- free-standing ZrO2 slab (parent phase: tetragonal P42/nmc, orientation: (001), cation layers: 6), hkl for a 3.6 × 3.6 × 5.2 Å cell, ε_biax = +3%, bare, symmetry enforced: r²SCAN+rVV10 (remark: not checked against measurements; keeps its phase only while its symmetry is held) cation layer 1 effective coordination number (layers numbered from the surface, mean of top and bottom) 4.5, cation layer 2 effective coordination number (layers numbered from the surface, mean of top and bottom) 5.5, cation layer 3 effective coordination number (layers numbered from the surface, mean of top and bottom) 6.0
- reaction AlH(iPr-amd)* → Al(iPr-amd)* + H* on Al-terminated θ-CuAl2(001), iPr-amd: N,N'-diisopropylacetamidinate: harmonic transition-state theory on r²SCAN+rVV10//rev-vdW-DF2 (remark: the same calculation in rev-vdW-DF2 missed its lab check on barriers) log10(kf/s⁻¹) at 200 °C 8.5, log10(kf/s⁻¹) at 300 °C 9.7, log10(kf/s⁻¹) at 400 °C 10.6, log10 of the reverse reaction rate per site in s⁻¹ at unit coverages and 300 °C 11.1
- H-adsorbed Cu(111) (θ = 9.1 H/nm², initially adsorbate-free surface), surface area of 0.66 nm² per cell: RPBE//r²SCAN+rVV10 (remark: r2SCAN+rVV10 missed its lab check on level shifts) Φ 4.68 eV, Δφ vs. the unmodified surface 0.02 eV
- AlI3* → AlI2* + I* on Al/Ir-terminated IrAl(110): harmonic transition-state theory on r²SCAN+rVV10//rev-vdW-DF2 (remark: the same calculation in rev-vdW-DF2 missed its lab check on barriers; it probably has a faster way to split) log10(kf/s⁻¹) at 200 °C 12.3, log10(kf/s⁻¹) at 300 °C 12.3, log10(kf/s⁻¹) at 400 °C 12.3, log10 of the reverse reaction rate per site in s⁻¹ at unit coverages and 300 °C 11.5, base-10 logarithm of the reactive sticking coefficient at 300 °C 0.0
- amorphous In-Ga-Zn-O (In:Ga:Zn = 1:1:4), O atom (bonded to 2 Ga and 1 Zn at 1.84 to 1.96 Å), quenched, defect-free, sample ID 1: HSE06 on r²SCAN geometries (remark: such values missed their lab check; a learned potential made the glass) ¹⁷O NMR quadrupolar coupling parameter C_Q 5.67 MHz
- gas-phase reaction RhCp(CO)2 → RhCp(CO) + CO: PBE0-D3(BJ) (remark: not checked against measurements; a ground state's spin is unsure) ΔH_rxn at 298 K 239.1 kJ mol⁻¹, entropy change of the reaction at 298 K and 1 bar 155 J/(mol K)
- t-ZrO2:In (P42/nmc) with 6.25% In on the cation sublattice and 1.56% charge-compensating V_O on the O sublattice, εxx = εyy = -2% referred to the polar phase's (111) plane, this phase's own lowest-energy orientation, one SQS realization, Zr30In2O63: LDA (remark: the same calculation in r2SCAN+rVV10 missed its lab check; linear only in small fields) mean static dielectric constant at fixed strain 38.7, static permittivity normal to the film at fixed strain, with its fourfold axis at about 55° to the film's normal 49.4, lowest eigenvalue of the clamped static dielectric tensor 21.1, second-largest principal static permittivity at constant strain 35.4, ε_max^S (static, largest principal value) 59.8
- gaseous GeOI, name: iodooxogermanium: ωB97M-V without VV10//ωB97X-D3(BJ) (remark: not checked against measurements) α_iso (static, electronic) 11.0 Å3
- one Rh atom on defect-free freestanding single-layer GaSe: RPBE on r²SCAN+rVV10 geometries (remark: not checked against measurements) Eb for penetration through the sheet, from the most stable site 2.10 eV
- surface reaction CH3N(CH)CHCN(CH2)CH3* + O* ⟶ CH3N(C)CHCN(CH2)CH3* + OH* on the Co(0001) slab: r²SCAN+rVV10//rev-vdW-DF2 (remark: not checked against measurements; its magnetic state may differ from rev-vdW-DF2's) reaction energy relative to isolated adsorbed species, without coadsorbate interactions -0.09 eV
- a free-standing (001) film of 2 cation layers cut from monoclinic (P21/c) HfO2, with 2 × (O replaced by 2 F) on each face per 26 Å² cell: r²SCAN+rVV10 (remark: the same calculation in HSE06 missed its lab check; the k-mesh can miss a band edge) mean bulk-based ionization potential (IP) of the top and bottom surfaces 9.65 eV
- PtAl (#198), freestanding (110) thin film (t = 1.72 nm), atomic layers: 30, termination: Al on both faces, as-cut spacing to next Al/Pt layer: 0.65 Å: PBEsol + non-self-consistent spin-orbit coupling on rescaled r²SCAN geometries density of states at the Fermi level 0.314 states/(eV atom)
- pseudomorphic Ti overlayer on Mo(110), 3-layer film: r²SCAN+rVV10 Φ 4.20 eV, shortest adlayer–Mo(substrate) interatomic distance, first adlayer 2.73 Å, layer-resolved Hirshfeld spin moment per atom of the top layer, absolute value 1.42 μ_B, d-band center of the topmost atomic layer (EF = 0) 1.38 eV
- zinc-blende SiGe, (C_Si + H_i) complex, an ordered alloy, charge 0, spin 1/2, about C3v symmetry, nucleus: Si with 4 Ge at 2.39 to 2.40 Å, 5.81 Å from the atom with the most spin, mean of 3 alike: HSE06 net spin within the atom's Voronoi cell 0.025 electrons, net s-electron spin within the atom's projector augmented-wave sphere 0.003 electrons, p-orbital spin population in the atom's PAW sphere 0.008 electrons
- bcc Mo(110) / Mo-terminated W5Si3-type Mo5Si3(110) junction, layers listed bottom to top, 18:4 commensurate supercell, up to 1.8% strain, close-packed directions misaligned by 7° between successive crystals: PBEsol + Landauer transport (remark: the same calculation in r2SCAN missed its lab check on sharp joins of pure metals; an idealized interface; may not be converged) resistance-area product 2.57 fΩ m², mean electron reflection probability for incidence from the lower Mo 79.0 %, average electron reflection probability on incidence from the upper Mo5Si3 48.4 %, ballistic Landauer conductance per unit area 0.2475 ×10¹⁵ S/m²
- amorphous In-Ga-Zn oxide (In:Ga:Zn = 4:1:1), O atom (neighbours In at 2.15 Å (which has 5 O), In at 2.18 Å (5 O), Zn at 2.20 Å (5 O), In at 2.34 Å (6 O); 6.32 Å from the defect) at an O vacancy holding one H (charge 0; as H on metal; the missing O was bonded to 3 In and 1 Zn; nearest metals Zn at 1.6 Å, In at 2.1 Å, In at 2.2 Å, In at 3.6 Å and In at 3.6 Å): HSE06 on r²SCAN geometries (remark: a learned potential made the glass; this form is never the stable one in HSE06) s-channel spin population in the atom's projector augmented-wave sphere 0.006 electrons, p-orbital spin population in the atom's PAW sphere 0.085 electrons
- loss of a C atom from CCCCC* to the Si-terminated NiSi2(111) surface, leaving CCCC* + C*: r²SCAN+rVV10//rev-vdW-DF2 (remark: not checked against measurements; the surface itself rearranges) reaction energy relative to isolated adsorbed species, without coadsorbate interactions 1.62 eV
- an isolated pair of neutral Cd and Lu atoms, lowest electronic state found, relative to the separate atoms: scalar-relativistic MP2 (remark: not checked against measurements) interaction energy at a separation of 2.6 Å 0.205 eV, interaction energy at a separation of 2.8 Å -0.083 eV
- In–O bond cleavage in InF2(H2O)-OIn(OH)2(H2O) (a cluster model of In2O3) by HF together with H3O⁺ in aqueous solution, 1 M pre-complexed etchant, +3 explicit H2O, new metal-ligand bond forms first: r²SCAN-D4/SMD//B3LYP-D4 (remark: this method missed its lab check; in ωB97M-V/SMD it lies below a neighboring minimum, so is no barrier from that side; includes the metal's uptake of water; the metal may hold too few waters; forms with a further bridge, which can be much lower, were left out) ΔG_TS2 relative to the free reactants (In-O breaking, T = 25 °C) -109.0 kJ mol⁻¹
- H-capped silicon (100)-(2×1) surface, one H on each atom of the dimers, reaction MoO2Br2 → MoOBr2(H)* + O* (in which its Mo-O bond parts, with what it took from the surface in brackets), A = 1.18 nm² per cell: r²SCAN+rVV10 length of the new O-Si bond in the product (shorter of two) 1.64 Å, length of the new O-Si bond in the product (longer of two) 1.65 Å
- Ir (#225), palladium on an iridium site at a coherent twin boundary (CTB) on (111): RPBE on r²SCAN geometries (remark: not checked against measurements) segregation energy at the site closest to the fault plane (negative = bound) -0.090 eV
- SrTiO3/SrZrO3 superlattice (perovskite structure, (111) orientation), period of 1 + 3 cation planes, relaxed to zero stress, P21/c, pseudocubic frame with a ≤ b ≤ c, mechanically clamped single-domain response at 0 K: PBEsol (remark: not checked against measurements; omits the quantum motion that keeps real SrTiO3 non-polar) mean zero-frequency dielectric permittivity ε(0) 57.7, static k value (out of plane) 52.1, static dielectric constant along a 59.8, static relative permittivity along the b axis 56.7, static dielectric tensor component εcc 56.7
- single Cr atom on freestanding InSe monolayer with one Se vacancy in the top Se layer, where the adatom comes to rest from above, 2D periodic sheet model with 63 atoms: HSE06+rVV10 on r²SCAN+rVV10 geometries highest occupied level relative to vacuum on the atom side -5.26 eV, LUMO energy relative to the vacuum level on the atom's side -3.94 eV
- AlEt3 adsorbed on Ge(100)-(2×1), with one H on each dimer atom, coverage 0.78 per nm², intact: RPBE-D3//r²SCAN+rVV10 (remark: not checked against measurements; counts from the monomer, though the vapour can be largely dimers) adsorption energy (negative if bound) -0.68 eV
- Zr(NMe2)4 adsorbed on a free monolayer of MoS2, with one top S in 16 missing, coverage 0.72 per nm², intact: r²SCAN+rVV10 (remark: the gap nearly closes, so it's sensitive to the cell and method; a bond of the surface opens) adsorbate charge state from Bader charge analysis (net charge, electron gain negative) 0.18 e, adsorption-induced vacuum level shift -0.48 eV
- the gas-phase dissociative electron attachment e⁻ + Ta(SiMe3)F4 → TaF4 + SiMe3⁻: r²SCAN-D4//ωB97X-D3(BJ) (remark: not checked against measurements) thermochemical reaction threshold ΔE(0 K) 1.73 eV
- isolated neutral N–Al atom pair, lowest-energy state found, ratio of the interatomic potential to the unscreened nuclear repulsion: scalar-relativistic r²SCAN (remark: not checked against measurements) screening function at r = 0.7 Å 0.0475, screening function at r = 0.8 Å 0.0350, screening function at r = 0.9 Å 0.0256, screening function at r = 1 Å 0.0177, screening function at r = 1.1 Å 0.0111, screening function at r = 1.2 Å 0.00592
- amorphous indium-zinc oxide (2:1 In:Zn), In atom (bonded to 6 O; 2.94 Å from the defect) at interstitial H (charge +1; as a hydroxyl; nearest metals Zn at 2.4 Å, Zn at 2.5 Å, In at 2.6 Å, In at 2.7 Å and In at 2.9 Å): HSE06 on r²SCAN geometries (remark: such values missed their lab check, which had only other elements; a learned potential made the glass) ¹¹⁵In C_Q -298 MHz
- clean Si(001)-(2×1) with its surface layer replaced by As, reaction N (adatom) + As (top layer) → N (top layer) + As (adatom) (an adatom's exchange into the top layer), A = 2.36 nm² per surface cell: RPBE//r²SCAN+rVV10 (remark: not checked against measurements) Ea from an intermediate 0.49 eV, reverse reaction barrier 1.40 eV
- amorphous InGaZnO4 (cooled at 270 K/ps), O atom (bonded to 2 Ga and 1 Zn; 3.94 Å from the defect) at an O vacancy holding one H (charge +1; as H on metal; the missing O was bonded to 2 In, 1 Ga and 1 Zn; nearest metals Ga at 1.8 Å, In at 2.2 Å, In at 2.3 Å, Zn at 2.4 Å and In at 3.6 Å): r²SCAN (remark: not checked against measurements; a learned potential made the glass; without the cell's charged background, about 0.2 eV higher per unit of positive charge; with the core hole its sign may differ) initial-state oxygen 1s core-electron binding energy minus its mean value in the film without defects 0.21 eV, initial-state ΔBE(O 1s) vs. the same atom without the defect 0.01 eV
- gas-phase reaction AlH2(iPr) → AlH3 + propene: PBE0-D3(BJ) imaginary frequency of the transition state (absolute value) 770 cm^-1, r‡(C···H), breaking 1.704 Å, r‡(Al···C), breaking 2.139 Å, d(Al-H) of the forming bond in the transition state 1.668 Å
- isolated neutral O–Na atom pair, lowest-energy electronic state found: scalar-relativistic r²SCAN HOMO energy at 0.3 Å -6.43 eV, HOMO energy at 0.35 Å -5.69 eV, HOMO energy at 0.4 Å -4.79 eV, HOMO energy at 0.45 Å -4.28 eV, HOMO energy at 0.5 Å -4.36 eV, HOMO energy at 0.6 Å -3.74 eV